Simulation summary

TiMnAu4 (space group P4/mmm) was studied in r2SCAN, where its imaginary dielectric function ε_2 (interband only) at 0.5 eV equals 30, its imaginary dielectric function ε_2 (interband only) at 0.75 eV equals 31, its imaginary dielectric function ε_2 (interband only) at 1 eV equals 35, its imaginary dielectric function ε_2 (interband only) at 1.25 eV equals 23, its imaginary dielectric function ε_2 (interband only) at 1.5 eV equals 24 and its imaginary dielectric function ε_2 (interband only) at 2 eV equals 15.
MgSiSe3 (space group P21/c) was studied in r²SCAN+rVV10 shifted to the HSE06 gap, where its principal refractive index at 589 nm (axis inclined 26° to c) equals 2.50, its real part of the refractive index for E ∥ b at 589 nm equals 2.51 and its RI at 589 nm (vibration direction 49° from a) equals 2.57.